{"formula": "InPd₄Bi₂Sb", "sg": "Imm2", "xc": "N12", "average DOS within approximately ±0.4 eV of the Fermi level [states/eV per atom]": 0.467}
{"formula": "tavorite-type LiFeSO₄F", "xc": "HISS", "remark": "doubtful", "calculated widest DOS gap near the Fermi level EF [eV]": 5.814}
{"formula": "AgCu₂PSe₄", "sg": "I4̄2m", "case": "(1 0 0) surface, 5.7 Å thin film", "xc": "HSE06", "calculated VBM–CBM gap [eV]": 2.43}
{"formula": "CdSnAsSb", "sg": "R3m", "case": "In_Cd center, substitution level 1/7", "xc": "SevenNet-l3i5 (machine-learned potential)", "ΔE_sub [eV]": -0.07}